formula & symmetry & functional & theoretical band gap [eV] & measured \\
\hline
Al2BeCo2 & I4/mmm & DFT (PBE) & 0.00 & - \\
hollandite TiO2 & I4/m & r2SCANh & 3.93 & TiO2 (phase not stated): band gap 3.2 eV (pure) \\
AlMn2NaO6 & C2/m & HSE06 hybrid DFT & 4.13 & - \\
Li7AsF4 & I4/mmm & HSE06 hybrid DFT & 2.44 & - \\